Computed values

Compound  Space group  System  Functional  Remark  Result
CaF2  Fm-3m  In migration by the vacancy mechanism, path: the lowest for long-range travel, on Ca's site, paired with a vacancy of Ca, charge -1  HSE06  not checked against measurements  barrier height for migration 2.19 eV; activation volume for migration (positive when the barrier increases with pressure) 21.0 Å³; rate of change of the diffusion barrier with equibiaxial tensile strain in the (001) plane, lowest value over orientations -204 meV/%; strain derivative of the migration barrier for biaxial strain in the (001) plane (tensile positive), maximum over orientations -102 meV/%; lowest (signed) strain coefficient of the migration energy among orientations, under uniaxial tension along [110] -84 meV/%; largest (most positive) strain coefficient of the migration energy among orientations, under uniaxial tension along [110] 31 meV/%
CH3CH2I* → CH3CHI* + H*, Ru(0001), 3.1 Me-amd nm⁻² precoverage  -  1.59 nm² cell, Me-amd: N,N'-dimethylacetamidinate  harmonic transition-state theory on rev-vdW-DF2  this method missed its lab check on clean surfaces' barriers; the barrier may be too high, as the path starts above the reactants' lowest state; further bonds break past the saddle  log10 of the forward rate constant in s⁻¹ at 200 °C -5.4; log10 of the forward rate constant in s⁻¹ at 300 °C -2.3; log10 of the forward rate constant in s⁻¹ at 400 °C -0.1; log10 of the reverse reaction rate per site in s⁻¹ at unit coverages and 300 °C 9.5; log10 of the probability of reaction per impinging gas molecule at 300 °C, provided the layer does not block it -13.3
wurtzite GaN  P63mc  Mn on Ga's site next to a vacancy of N, charge +1, spin 2, about Cs symmetry, nucleus: Ga with 4 N at 1.93 to 1.95 Å, 3.23 Å from the atom with the most spin, mean of 2 alike  PBEsol on HSE06 geometries  -  C_Q(⁶⁹Ga) -4.16 MHz; atomic spin population (Voronoi partitioning) 0.017 electrons
anatase TiO2  I41/amd  Cr_Ti, spin-polarized, total moment 1 μB at charge state +1 and 2 μB at charge state 0  r2SCAN  such energies were too low in their lab check  vertical emission energy for radiative electron capture at charge state +1 0.55 eV; E_opt (vertical), electron photoionization to the conduction band from charge 0 2.36 eV
monoclinic HfO2  P21/c  In on Hf's site next to N on O's site, in its lowest form at each charge  DD-r²SCAN  the supercell may bias an open shell's anisotropy; not checked against measurements  rate of change of the formation energy with equibiaxial tensile strain in (001), charge +1, Fermi level at the top of the valence band -90 meV/%; ∂E_form/∂ε for [100] uniaxial loading with free lateral relaxation, tensile strain positive, charge +1, Fermi energy at the VBM -36 meV/%
wet-etch step in which HF in water breaks the In-P bond of the InP cluster model InCl2(H2O)-PH2  -  3 additional explicit water molecules, 1 M etchant, pathway in which the metal first binds the incoming group  ωB97M-V/SMD//B3LYP-D4  this method missed its lab check; the metal has fewer neighbors than in many solids, so may react far more easily than its film; the metal may hold too few waters; ωB97M-V's barriers on metals are below measured ones  per-bond log10 TST rate (rate in s⁻¹) for 1 M etchant at T = 25 °C 2.1
cubic Y2O3  Ia-3  N on O's site next to N on O's site, charge +3, spin 1/2, about C1 symmetry, nucleus: O with 4 Y at 2.27 to 2.33 Å, 2.96 Å from the atom with the most spin  r²SCAN on HSE06 geometries  -  ¹⁷O nuclear quadrupole coupling e²Qq/h 1.18 MHz; atomic spin population (Voronoi partitioning) 0.007 electrons
O vacancy near the amorphous SiO2/β-Ga2O3(010) interface  -  5.8 Å into the amorphous SiO2 from interface 1, at a site bonded to 2 Si, Fermi level at the VBM of β-Ga2O3, against O2 molecules  HSE06  one site in one model; includes a wider rearrangement of the stack; not converged with the cell's size; not checked against measurements  formation energy, charge state +2 0.57 eV